Calculated properties

[r²SCAN] cubic scandium trialuminide (Pm-3m), L12 structure, in compression along [100], other stresses relaxed: stiffness of the softest long-wavelength acoustic mode at 11% compressive strain = 9.3 GPa
[PBEsol] cubic gallium antimonide (F-43m), in shear on (111) along [1-10], other stresses relaxed (remark: the same calculation in r2SCAN missed its lab check): theoretical shear strength at the first true-stress peak = 3.72 GPa
[optB88-vdW on rev-vdW-DF2 geometries] uncoated TiC(100) substrate, ordered monolayer of the thiol C4H10S (R-SH → RS* + ½ H2, R = butyl) (remark: this kind of calculation missed its lab check): grafting density giving the lowest per-molecule energy (of 3.57, 4.29 and 5.36) = 3.57 molecules/nm²
[binary-encounter-Bethe (BEB) theory on G0W0 levels//ωB97X-D3(BJ)] gaseous Sn(CH2SiMe3)Cl3, name: trichloro(trimethylsilylmethyl)tin (remark: not checked against measurements): electron-impact TICS at 100 eV = 27.9 Å², electron-impact TICS at 200 eV = 21.4 Å², electron-impact TICS at 500 eV = 12.2 Å², electron-impact TICS at 1000 eV = 7.27 Å²
[LAK on r2SCAN geometries] a-GaZnO (Ga:Zn = 1:2), Ga atom (bonded to 4 O; 3.00 Å from the defect) at an O vacancy with one H 3.8 Å away (charge -1; as H on metal; the missing O was bonded to 2 Ga and 1 Zn; the metals nearest to the vacant site are Zn at 1.7 Å, Ga at 1.8 Å, Zn at 2.1 Å, Zn at 2.4 Å and Zn at 2.8 Å) (remark: such values missed their lab check; a learned potential made the glass; metals trap two of the electrons, and in HSE06 such forms are almost never as stable as charge +1): ⁷¹Ga QCC (C_Q) = 28.1 MHz
[optB88-vdW//rev-vdW-DF2] the reaction CH3CH2I* → CH2CH2I* + H* on Ru(0001) precovered with 2.9 CH2CHCH2 per nm², 1.02 nm² cell (remark: not checked against measurements; an adsorbed state may be short-lived): energy change of the surface reaction, each species adsorbed on its own = 0.63 eV
[LAK on r2SCAN geometries] amorphous indium gallium zinc oxide with an atomic ratio of In:Ga:Zn = 1:3:6, O atom (bonded to 1 Ga and 2 Zn; 2.54 Å from the defect) at an O vacancy holding one H (charge +1; as H on metal; the missing O was bonded to 2 Ga and 1 Zn; nearest metals Ga at 1.8 Å, Ga at 1.8 Å, Zn at 2.6 Å, Zn at 3.2 Å and Ga at 3.4 Å) (remark: such values missed their lab check; a learned potential made the glass): C_Q(¹⁷O) = 3.94 MHz
[PBEsol on HSE06 geometries] sapphire (alumina), C-for-O substitution neighboring an interstitial Cu atom, charge 0, spin 1/2, about C1 symmetry, nucleus: Cu with 1 C at 1.91 Å, 5 O at 2.04 to 2.10 Å and 2 Al at 2.21 to 2.23 Å, part of the defect and with the most spin (remark: transition-metal guests' couplings missed their lab check; much of the isotropic part may be the PAW potential's error; the orbital term is left out, and may be large): isotropic hyperfine coupling constant a_iso for ⁶³Cu = 560 MHz
[transition-state theory on r2SCAN+rVV10] otherwise clean (110)-oriented AlAs surface, reaction Ga(CH3)2* → GaCH3* + CH3* (decomposition of an adsorbed fragment; the group's CH3 moves to a surface Al atom that is three or more bonds from its site, and its Ga atom bonds to a surface As atom that is two bonds from its site) at two bonded surface atoms (Al-CH3 and As-Ga(CH3)2), 1.36 nm² cell (remark: this method missed its lab check on barriers): log10(k/s⁻¹) at 400 °C = 7.0, log10(k/s⁻¹) at 550 °C = 8.0, log10(k/s⁻¹) at 700 °C = 8.7
[r²SCAN] V at the Σ3 (112)[1-10] symmetric tilt grain boundary in fcc Cu, one solute atom per 0.63 nm² (remark: only its sign was checked against measurements): Δ(2γ_int) per solute atom in the Rice-Wang model, solute at its most stable site on either fracture surface (negative = embrittling) = 0.11 eV, W_sep(segregated) − W_sep(clean), solute at the lowest-energy site on either fracture surface = 0.03 J m-2
[PBE0-D3(BJ)/SMD//B3LYP-D4] breaking of the Ge-O bond in a cluster model of GeO₂, Ge(OH)₃-OGe(OH)₃, on reaction with HF₂⁻ in the aqueous phase, 6 further explicit waters, etchant at 1 mol/L, associative path (remark: this method missed its lab check; in ωB97M-V/SMD it lies below a neighboring minimum, so is no barrier from that side; the vibrations don't confirm a saddle): Gibbs energy ΔG of the Ge–O bond-breaking transition state TS3 at 25 °C referenced to infinitely separated reactants = 11.4 kJ mol⁻¹
[PBEsol] cubic nickel monoaluminide (Pm-3m), randomly distributed Ag_Al substitutional defects, 11.8 per 100 lattice sites, or 24% of the Al sites: smallest nearest-neighbour separation between silver atoms = 2.77 angstrom, shortest Ag–Al distance = 2.73 angstrom, shortest Ag–Ni distance = 2.50 angstrom, smallest nearest-neighbour separation between aluminum atoms = 2.78 angstrom, shortest Al–Ni distance = 2.35 angstrom, smallest nearest-neighbour separation between nickel atoms = 2.57 angstrom
[DD-RSH-CAM] c-boron phosphide, interstitial W atom (remark: a lower state may be missing; unreliable, as a larger cell changes the relaxation energy greatly; this method missed its lab check on levels): Franck–Condon relaxation energy on electron trapping by the +1 charge state = 0.27 eV
[r²SCAN] vacancy on the C site near the SiO₂-on-4H-SiC(11-20) interface, 2.3 Å into the 4H-SiC from interface 1, at a site bonded to 4 Si, Fermi level at the VBM of 4H-SiC, against graphite (remark: one site in one model; not checked against measurements): ΔHf (q = +2) = 2.27 eV
[r²SCAN] H interstitial in amorphous Ga-Sn-Zn-O (Ga:Sn:Zn = 1:2:4), charge -1, with H bonded to Zn at 1.70 Å, Sn at 1.79 Å, and 2.38 Å from the nearest O (remark: a learned potential made the glass; this method's wavenumbers just missed their lab check): highest harmonic vibrational frequency of H = 1839 cm^-1, Bader atomic charge of H = -0.45 e
[HSE06] an O vacancy with added F near the interface of Al2O3 on 4H-SiC(0001), 0.8 Å into the amorphous Al2O3 from interface 1, the Si face, (0001), of 4H-SiC against Al2O3 (remark: one site in one model; includes a wider rearrangement of the stack; not checked against measurements): binding energy (positive if bound) relative to interstitial F 2.8 Å into the amorphous Al2O3 (Fermi level at mid-gap of 4H-SiC) = 1.74 eV, binding energy (positive if bound) relative to interstitial F 2.8 Å into the amorphous Al2O3 (Fermi level at the CBM of 4H-SiC) = -1.02 eV